Calculated properties

Within PET-OMAD-S (machine-learned potential), KS in #189 is found to have a volume of 30 Å^3/atom.

Within DFT (PBEsol), the (11-20) surface of MgSnCoF6 in P312 (5.3 Å film) is found to have a surface energy γ of 0.4 J m-2.

Within optB88-vdW, a neutral vacancy on the S sublattice (V_{S}) (site 1 of 4) in Cd4HgS4Se in #8 (30-atom simulation cell, with respect to the elemental phases) (remark: doubtful: it includes the strain energy of another functional's geometry) is found to have a formation energy E_f of 2.6 eV.

Within HSE06 hybrid DFT, a neutral vacancy on the S sublattice (V_{S}) in Mo2SSe3 in #25 (48-atom simulation cell, with respect to the elemental phases) (remark: doubtful: it includes the strain energy of another functional's geometry) is found to have a formation energy E_f of 3.2 eV.

A neutral O interstitial in Y3Pt8Cu in P1 (36-atom cell, from the pure elements) was studied in SevenNet-l3i5 (machine-learned potential), where its formation energy E_f equals -2.5 eV.

A neutral vacancy on the vanadium sublattice (v_{V}) in Zr2VAl3 in #166 (simulation box of 24 atoms) was studied in r2SCAN meta-GGA, where its mean density of states in a window of roughly ±0.4 eV centred on EF equals 0.808 states/eV per atom.

Within DFT (PBEsol), Rh2Co5(11-20) surface in #166 (thickness t = 6.4 Å) is found to have a mean density of states in a window of roughly ±0.2 eV centred on EF of 1.334 states/eV per atom, a DOS spin polarization near EF of -40.67 % and a maximum site-projected spin moment of 1.958 μ_B.

PdNiP in #129 was studied in DFT (PBEsol) (remark: doubtful: the cell is unstable against strain in DFT), where its second-order elastic constant C11 equals 209.3 GPa, its second-order elastic constant C12 equals 174.2 GPa, its second-order elastic constant C13 equals 177.2 GPa, its second-order elastic constant C33 equals 316.1 GPa and its second-order elastic constant C44 equals 13.02 GPa.